DFT results

r²SCAN+D3(BJ) run on ordered In2S1.5Te1.5 (space group C2/m, no. 12) finished: mean distance from the In site to its first shell of neighbours = 2.756 Å
DFT-PBE run on MnAgK2F6 (space group Fm-3m, no. 225) finished: net moment = 0.4 μB per atom
DFT (r2SCAN) run on Au4SnSb (space group R3), at 8 GPa finished: volume = 19 Å³ per atom
PET-OMAD-S (machine-learned potential) run on TaVWN3 (space group Amm2) finished: shear modulus (Hill average) = 191.8 GPa, Young's modulus (Hill average) = 482.1 GPa, Poisson's ratio (Hill average) = 0.257, longitudinal speed of sound in a polycrystal = 6.718 km/s, transverse speed of sound in a polycrystal = 3.842 km/s, elastic Debye temperature = 594.9 K
PET-OMat-S (machine-learned potential) run on AlRhAgPt (space group Pmmm, no. 47) finished: lowest optical phonon at the zone centre (negative if imaginary) = 77.85 cm⁻¹
MACE-MPA-0 (machine-learned potential) run on Hf5NbC4 (space group P-3m1) finished: lowest optical phonon at the zone centre (negative if imaginary) = -31.08 cm⁻¹
PET-OMat-S (machine-learned potential) run on Al3Ta2 (space group P4/m, no. 83), in the unit cell of Ta2Ga3 finished: bulk modulus = 141 GPa
PET-MAD-S 1.6 (machine-learned potential) run on ordered Hf0.5Zr0.5N (space group P4/mmm, no. 123), (001) biaxial strain, ε = -1% finished: lowest optical phonon at the zone centre (negative if imaginary) = 143.4 cm⁻¹